First-principles data

FeCo4 (C2/m), uniaxial strain ε = +3% along [100] / PBEsol / lattice constant a 8.386 Å / lattice constant b 2.462 Å / lattice constant c 6.051 Å / density 9.035 g/cm³ / mean distance to the nearest neighbour 2.426 Å / shortest distance from Fe to its first shell of neighbours 2.462 Å
Hf5C2N3 (C2/m), (001) in-plane biaxial strain of -3% / MACE-MPA-0 (machine-learned potential) / volume 11.4 Å³/atom
In2TeSe, atomically thin sheet, in-plane ε_xx = ε_yy = +3% / LDA (remark: doubtful) / electron affinity 5.00 eV
Zn3CdS2Te2 (P4/mmm) / PBE / density of states within about 0.2 eV of the Fermi level 0.329 states/eV per atom